Calculated properties

- NaLi3Cl4 in Imm2: AM05 (remark: doubtful: it includes the strain energy of another functional's geometry) ΔH_mix relative to LiCl (P63/mmc) and NaCl (P63/mmc) 20.28 meV/atom